First-principles data

| Formula | Case | Theory | Remark | Ni 2p3/2 BE shift from the substrate signal [eV] |
|---|---|---|---|---|
| bare NiSi(010), in the setting Pnma, whose b is the shortest axis | surface Ni atom (bonded to 5 Si, and to Ti of the adsorbate; 0.1 Å below the adsorbate-free surface's top heavy atom) beside reacted TiBr4 (split into Br3Ti (on Ni and Si) and Br (on Si)), coverage 0.89 per nm² | RPBE ΔSCF on r2SCAN+rVV10 geometries | its lab check passed, but had no case like this; the thin slab distorts; the surface is metastable, as it has a lower form; other products may be lower | -0.29 |
| bare Ni(111) surface | surface Ni atom (bonded to 9 Ni, and to O of the adsorbate; 0.1 Å above the adsorbate-free surface's top heavy atom; one of 2 alike) beside the adsorbed product of the step MoO2Cl2 → MoO2Cl* + Cl*, θ = 1.20 nm⁻² | RPBE ΔSCF on r2SCAN+rVV10 geometries | its lab check passed, but had no case like this; the product may have lower forms; about the mean of a spin-split line | -0.06 |